DFT results

formula; space group; case; functional; remark; result
molybdenum selenide (MoSe2); -; two-dimensional structure; PBE0@PBE; -; EA 3.1 eV
GeGa2Sb2S7; P3m1, #156; -; rVV10; -; enthalpy of formation -0.5 eV/atom
Al2NP; P3m1; -2.25% biaxial strain in the (10-10) plane; PBE; -; cell volume per atom 15 Å³/atom
cesium molybdenum sodium fluoride (Cs2MoNaF6); Fm-3m, #225; -2.4% (111) biaxial strain; PBE; -; cell volume per atom 18 Å³/atom
lanthanum yttrium nitride (LaY4N5); R-3m, #166; -1% (0001) biaxial strain; r2SCAN; -; cell volume per atom 15 Å³/atom
gallium aluminum phosphide (Ga3AlP4); Amm2, #38; at 1.5 GPa; rSCAN; -; harmonic mean of the directional hole effective masses 0.258 m0
Bi2FeAlO6; P4/mmm; at 6 GPa; optB88-vdW; -; computed band gap 0.0 eV
Ge2Ga2S5; P-3m1, #164; -; revTPSS; doubtful: it includes the strain energy of another functional's geometry; enthalpy of formation -0.4 eV/atom
Au3Cd2; C2/m; -; r2SCAN+rVV10; -; density of states N(E) averaged over approximately E_F ± 0.2 eV 0.254 states/eV per atom
lead tin titanium oxide (Pb2SnTi3O9); P-3m1, #164; -; PBE; doubtful; effective mass of electrons 0.65 m0
half-Heusler MgPtSb; -; -; PBEsol; -; "density of states N(E) averaged over approximately E_F ± 0.2 eV 0.428 states/eV per atom; Fermi-surface average of v_F 7.716 10⁵ m/s"
Sb3AsSe3; R3m, #160; -2.4% axial strain in the [1-100] direction; PBE+D3; doubtful; effective mass of electrons 1.23 m0